Calculations on a shorted MIM capacitor with a monoclinic (P21/c) HfO2(001) dielectric and Ir(110) electrodes (8 cation planes thick, clamped to the polar phase's lattice, twofold axis a along the polar phase's long axis, fcc Ir strained to fit the film, abrupt single-domain model, planes counted from an interface, mean of both sides) with r2SCAN+rVV10 (remark: not checked against measurements) yield an electronic density of states D(EF) in cation layer 1 of 0.066 per eV per cation, an electronic density of states D(EF) in cation layer 2 of 0.0041 per eV per cation, an electronic density of states D(EF) in cation layer 3 of 0.00024 per eV per cation and an electronic density of states D(EF) in cation layer 4 of 1.6e-05 per eV per cation.

Calculations on a Ga atom (in C2H5Ga; bonded to C, and to 3 Pt of the surface) of reacted GaEt3 (split into C2H5Ga (on Pt) and 2 × C2H5 (on Pt)) on clean Pt(111) (coverage 0.94 per nm²) with RPBE ΔSCF on r2SCAN+rVV10 geometries (remark: its lab check passed, but had no case like this; its calibration, in a metal, may not carry over; other products may be lower) yield a Ga 2p3/2 binding energy (referenced to the Fermi level, calibrated to one measured line) of 1116.22 eV.

Calculations on the reaction BH3 → BH2* + H* (dissociative adsorption) on clean Al(111) (1.10 nm² cell) with rev-vdW-DF2//r2SCAN+rVV10 (remark: r2SCAN+rVV10 missed its lab check on barriers) yield a forward reaction barrier from the adsorbed state of 1.18 eV, a transition-state energy relative to the separated reactants of -0.28 eV and a reverse activation barrier Ea(rev) of 0.38 eV.

With RPBE//rev-vdW-DF2, we obtain for SiCl4 at Ni-terminated Ni2Si(100) (δ phase, b < a < c axis convention) precovered by 2.9 CH2CHCH2 per nm² (1.05 nm² cell) (remark: the same calculation in rev-vdW-DF2 missed its lab check on clean surfaces) an Ead (negative = bound) of 0.31 eV.

With harmonic transition-state theory on RPBE//rev-vdW-DF2, we obtain for CH3CH(CH3)OH* → CH3CH(CH2)OH* + H* on Ir(111) precovered with 7.8 CO/nm² (1.03 nm² cell) (remark: the layer rearranges into a higher form than its reference, and a lower one may exist; may be too fast, as any rise to the separated fragments isn't counted) a log10 of the reactive sticking coefficient at 300 °C, neglecting site blocking by the layer of -25.9.

Calculations on Ge on Cd's site in zinc-blende CdTe (F-43m) (net spin 1 μB at charge +1 and 0 μB at charge 0) with r²SCAN (remark: such values missed their lab check) yield a reorganization energy in charge state +1, from the optimized geometry of charge state 0 of 0.24 eV, a mean number of phonons emitted (Huang–Rhys factor) on relaxing in charge state +1 from the charge 0 geometry of 19, an effective phonon energy at charge +1, +1/0 configuration coordinate of 12 meV, a reorganization energy in charge state 0, from the optimized geometry of charge state +1 of 0.26 eV, a mean number of phonons emitted (Huang–Rhys factor) on relaxing in charge state 0 from the charge +1 geometry of 21 and an effective phonon energy at charge 0, +1/0 configuration coordinate of 12 meV.

With r2SCAN molecular dynamics, we obtain for one impact of a neutral 50 eV Ar atom on clean m-HfO2(-111) (incident at 30° from the normal, on a line that passes 0.55 Å from Hf 1.2 Å below the top and 1.68 Å from O 0.6 Å below the top, slab at 0 K, depths below the host's highest atom, negative above it) (remark: one trajectory, not a mean) a distance from the projectile to the nearest atom at 24.9 fs of 1.48 Å, a distance from the projectile to the nearest atom at 31.4 fs of 1.99 Å, a distance from the projectile to the nearest atom at 37.6 fs of 2.36 Å, a distance from the projectile to the nearest atom at 43.7 fs of 2.72 Å, a distance from the projectile to the nearest atom at 55.8 fs of 3.23 Å and a distance from the projectile to the nearest atom at 61.8 fs of 3.49 Å.

With LC-ωPBE-D3(BJ)/SMD//B3LYP-D4, we obtain for the oxidation of the Si-Si bond in the SiH3-SiH3 cluster (a model for silicon) by Cl2 in aqueous medium (3 further explicit waters, etchant at 1 mol/L, one-step oxidation) (remark: this method missed its lab check) a reactant-complex free energy at 25 °C, referenced to the free reactants of 27.1 kJ/mol, a Gibbs energy of the transition state relative to the separated reactants (Si-O forms, Si-Cl forms, Si-Si breaks, Cl-Cl breaks and 2 H transfers, 25 °C) of 109.9 kJ/mol and a product-complex free energy at 25 °C, referenced to the free reactants of -362.0 kJ/mol.

Calculations on the oxygen-vacancy–fluorine complex near the interface of m-HfO2(001) grown on a-SiO2 (1.5 Å into the monoclinic HfO2 from interface 1) with TASK (remark: one site in one model; shallow levels aren't counted) yield a stable charge state (EF at VBM of monoclinic HfO2) of 1 e and a stable q for EF = CBM of monoclinic HfO2 of -1 e.

Calculations on the Pd impurity on the (111) surface of copper (Cu) (Fm-3m) (unreconstructed, with the B step (close-packed, with a triangular microfacet), on the vicinal (332) surface with terraces 11.7 Å wide, one Pd per 7.6 Å of step, with Pd as an adatom on the terrace, in an fcc hollow) with PBEsol yield a perpendicular distance d⊥ above the bulk-terminated terrace of 1.84 Å and a d_min(Pd-Cu) of 2.42 Å.

Calculations on the reaction Sn-O + H2O → Sn-OH + H-O of one molecule with one Sn-O bond in ZnSnO3 in non-crystalline form (at one 2.02 Å bond picked for a low transition state, with the attacked Sn bonded to 5 O, and the leaving O to 1 Zn and 2 Sn at angles of 117° and 141° to the bond) with r2SCAN+rVV10 (remark: a learned potential made the glass; other bonds change too; rough, as the saddle's unstable mode wasn't resolved; the energy may include a settling of the glass) yield a ZPE(TS) − ZPE(free gas) − ZPE(empty glass) of 0.07 eV.

With HSE06, we obtain for substitutional nitrogen (N_O) near the interface in an amorphous HfO2-on-InGa3Zn2O8 stack, both layers amorphous (0.6 Å into the amorphous InGa3Zn2O8 from interface 1, at a site bonded to 1 Ga + 1 Hf + 1 Zn) (remark: one site in one model; includes a wider rearrangement of the stack; not converged with the cell's size; an unsure charge correction; this method missed its lab check) a Hubbard U of the defect level, U_eff, with q = +4 as the middle charge state of -0.64 eV.

Calculations on a C atom (bonded to H and 2 N; C-N 1.31 to 1.36 Å) of intact adsorbed 1,2,4-triazole on F-terminated amorphous SiO2 (4.1 F nm⁻²) (coverage 0.69 per nm²) with r2SCAN ΔSCF on r2SCAN+rVV10 geometries (remark: its lab check passed, but had no case like this; one small patch, and a learned potential made the glass; the surface is metastable, as it has a lower form) yield a BE(C 1s) relative to E_vac of the surface prior to adsorption (single-line experimental calibration) of 293.17 eV.

Calculations on antipolar orthorhombic (Pbca) HfO2 with Ca on 6.25% of the cation sites and compensating vacancies on 3.12% of the O sites (clamped to the polar phase's (111) plane at +2% biaxial strain, in its own lowest orientation, one quasi-random Hf30Ca2O62 cell) with r²SCAN (remark: not checked against measurements) yield a smallest of the three pseudocubic lattice parameters of 5.060 Å, a pseudocubic lattice parameter bpc, with apc ≤ bpc ≤ cpc of 5.139 Å and a longest pseudocubic lattice parameter of 5.291 Å.

With r2SCAN+rVV10, we obtain for one N2 molecule in InGaZnO4 in non-crystalline form (at one cell's lowest site, centred 2.06 Å from the nearest atom of the undisturbed glass, closest contact N to Zn 2.29 Å, at rest) (remark: a learned potential made the glass; bonds of the glass change) a highest harmonic eigenfrequency of the guest with the glass immobilised of 2390 cm-1, a 2nd largest harmonic wavenumber of the guest species with the host immobilized of 350 cm-1, a guest harm. vib. freq. (3rd highest, glass fixed) of 290 cm-1, a 4th largest harmonic wavenumber of the guest species with the host immobilized of 210 cm-1, a 5th largest harmonic wavenumber of the guest species with the host immobilized of 160 cm-1 and a 6th largest harmonic wavenumber of the guest species with the host immobilized of 140 cm-1.

Calculations on the etch step (*N)2(*NH)Si(NH2) + HF(g) + HF(g) → (*N)(*NH)SiF(NH2) + *NH + HF(g) (HF breaking the Si-N back bond (to *N), with a second HF as the proton's relay) on amorphous Si3N4 substrate covered with NH2 at 4.3 per nm² and NH at 4.3 per nm² (at the Si that starts bonded to N at 1.71, N at 1.71, N at 1.81 and N at 1.85 Å, whose 1.81 Å bond breaks, 1.16 nm² cell) with HSE06-D3(BJ)//r2SCAN+rVV10 (remark: r2SCAN+rVV10 missed its lab check on barriers; a higher saddle may lie on the way; a proton is already shared or passed in the adsorbed state; its edge-sharing tetrahedra may be unusually reactive; one patch of a glass that a learned potential made; one site of one small amorphous model; the surface is metastable, as it has a lower form) yield a ΔE‡ relative to the adsorbed reactants of 1.66 eV.